crystal, case, method, remark, energy relative to the polar orthorhombic Pca2_1 film [meV per formula unit]
antipolar orthorhombic (Pbca) Hf0.5Zr0.5O2 with Y on 6.25% of the cation sites and Ta on 6.25% of the cation sites, "clamped to the polar phase's (001) plane at -2% biaxial strain, in its own lowest orientation, one quasi-random Hf14Zr14Y2Ta2O64 cell", HSE06 on r2SCAN+rVV10 geometries, not checked against measurements, -43.2
antipolar Pbca-HfO₂ with 12.5% of the host cations replaced by aluminum and 3.12% of the oxygen sites left vacant to compensate, "epitaxially strained to the (001) plane of the polar phase at -2% biaxial strain, in its own lowest-energy orientation, single Hf₂₈Al₄O₆₂ SQS", HSE06 on r2SCAN+rVV10 geometries, not checked against measurements; a more distorted form of the stress-free polar phase is lower, -16.3
polar orthorhombic (Pca21) HfO₂ with Y on 6.25% of the cation sites and compensating vacancies on 1.56% of the O sites, "epitaxially strained to the (111) plane of the polar phase at -2% biaxial strain, in its own lowest-energy orientation, single Hf₃₀Y₂O₆₃ SQS", r2SCAN+rVV10, not checked against measurements, -0.6
polar orthorhombic (Pca21) HfO2 with Er on 6.25% of the cation sites and compensating vacancies on 1.56% of the O sites, "clamped to the polar phase's (111) plane at 0% biaxial strain, in its own lowest orientation, one quasi-random Hf30Er2O63 cell", DFT-r2SCAN, not checked against measurements, 0.0
antipolar Pbca-Hf₀.₅Zr₀.₅O₂ with 3.12% of the host cations replaced by strontium and 1.56% of the oxygen sites left vacant to compensate, "epitaxially strained to the (001) plane of the polar phase at +2% biaxial strain, in its own lowest-energy orientation, single Zr₁₆Hf₁₅SrO₆₃ SQS", DFT (LDA), not checked against measurements, -28.6
charge-compensated Ca-doped tetragonal HfO₂ (P42/nmc) with Ca on 6.25% of cation sites and vacancies on 3.12% of O sites, "epitaxially strained to the (001) plane of the polar phase at -2% biaxial strain, in its own lowest-energy orientation, single Hf₃₀Ca₂O₆₂ SQS", HSE06 on r2SCAN+rVV10 geometries, "the same calculation in r2SCAN+rVV10 missed its lab check; the tetragonal cell is distorted, and is tetragonal only on average", -10.7
antipolar orthorhombic (Pbca) HfO2 with Sn on 6.25% of the cation sites, "clamped to the polar phase's (111) plane at -2% biaxial strain, in its own lowest orientation, one quasi-random Hf30Sn2O64 cell", r2SCAN+rVV10, not checked against measurements, -28.0
polar orthorhombic Hf₀.₅Zr₀.₅O₂ with Sn substituting for 6.25% of the cations, "epitaxially strained to the (001) plane of the polar phase at 0% biaxial strain, in its own lowest-energy orientation, single Hf₁₅Zr₁₅Sn₂O₆₄ SQS", DFT-r2SCAN, not checked against measurements, 0.0
"Ti:ZrO₂ in the antipolar Pbca phase, 12.5 cation% Ti", "epitaxially strained to the (001) plane of the polar phase at 0% biaxial strain, in its own lowest-energy orientation, single Zr₂₈Ti₄O₆₄ SQS", r2SCAN+rVV10, not checked against measurements, -4.1
"Hf₀.₅Zr₀.₅O₂ with the monoclinic P21/c structure, Ba acceptors on 3.12% of the cation sublattice, O-site vacancies (1.56%) providing charge compensation", "epitaxially strained to the (111) plane of the polar phase at +1% biaxial strain, in its own lowest-energy orientation, single Zr₁₆Hf₁₅BaO₆₃ SQS", DFT-PBEsol, not checked against measurements, 20.4
monoclinic (P21/c) ZrO2, "clamped to the polar phase's (101) plane at +2% biaxial strain, in its own lowest orientation", HSE06 on r2SCAN+rVV10 geometries, not checked against measurements, 7.5
"La/Nb co-substituted Pca2₁ HfO₂ (La on 6.25% of cation sites, Nb on 6.25% of cation sites)", "epitaxially strained to the (001) plane of the polar phase at +2% biaxial strain, in its own lowest-energy orientation, single Hf₂₈La₂Nb₂O₆₄ SQS", DFT (LDA), not checked against measurements, -10.1
tetragonal (P42/nmc) Hf0.5Zr0.5O2 with N on 3.12% of the anion sites and compensating vacancies on 1.56% of the O sites, "clamped to the polar phase's (111) plane at -2% biaxial strain, in its own lowest orientation, one quasi-random Hf16Zr16O61N2 cell", DFT-r2SCAN, the same calculation in r2SCAN+rVV10 missed its lab check; the tetragonal cell has distorted in this method, 3.6
tetragonal (P42/nmc) Hf0.5Zr0.5O2 with Er on 6.25% of the cation sites and compensating vacancies on 1.56% of the O sites, "clamped to the polar phase's (001) plane at +2% biaxial strain, in its own lowest orientation, one quasi-random Hf15Zr15Er2O63 cell", HSE06 on r2SCAN+rVV10 geometries, "the same calculation in r2SCAN+rVV10 missed its lab check; the tetragonal cell is distorted, and is tetragonal only on average", -40.9
antipolar Pbca-ZrO₂ with 6.25% of the host cations replaced by barium and 3.12% of the oxygen sites left vacant to compensate, "epitaxially strained to the (111) plane of the polar phase at 0% biaxial strain, in its own lowest-energy orientation, single Zr₃₀Ba₂O₆₂ SQS", HSE06 on r2SCAN+rVV10 geometries, not checked against measurements, -17.1
"orthorhombic antipolar ZrO₂ (space group No. 61, Pbca) containing uncompensated oxygen vacancies on 1.56% of the O sublattice", "epitaxially constrained to the polar phase's +2% biaxially strained (111) plane, in its own most stable orientation, Zr₃₂O₆₃ cell", DFT-r2SCAN, not checked against measurements, 0.6